{"formula": "Fe2Ni3", "sg": "C2/m", "case": "(100) surface plane, d_slab = 10.8 Å", "xc": "PBE", "D(E) averaged from about 0.2 eV below to about 0.2 eV above EF [states/eV per atom]": 1.073, "spin polarization ratio near the Fermi energy [%]": -70.18, "largest single-site spin moment (m_max) [Bohr magnetons]": 2.848}
{"formula": "CoAg", "sg": "R-3m", "case": "(11-20) surface, 9.5 Å film", "xc": "r2SCAN", "work function [eV]": 4.12}
{"formula": "beta-Ga2O3", "case": "(001) surface plane, d_slab = 11.3 Å", "xc": "LDA", "valence band maximum below the vacuum level [eV]": 7.13}
{"formula": "Hf6ZrTiN8", "sg": "Fm-3m", "xc": "PET-OMat-S (machine-learned potential)", "polycrystalline shear wave velocity [km s⁻¹]": 3.391, "Debye characteristic temperature from elastic data [K]": 498.0}
{"formula": "O6SnSr2Ti", "sg": "P4/mbm", "case": "(100) surface plane, d_slab = 8.5 Å", "xc": "r2SCAN", "conduction band minimum below the vacuum level [eV]": 3.65}
{"formula": "ordered GeS0.25Se0.5Te0.25", "sg": "Pm", "case": "neutral S_Se defect (site 1 of 2), supercell of 32 atoms", "xc": "rVV10", "avg. 1NN radial relaxation around the defect (+ outward, − inward) [Å]": -0.091, "maximum host-atom displacement [Å]": 0.098}
{"formula": "GaAlSbAs", "sg": "I212121", "xc": "PBE", "B0 [GPa]": 55}
{"formula": "ScAlSe3", "sg": "P3m1", "xc": "rSCAN", "me* [m_0]": 0.59}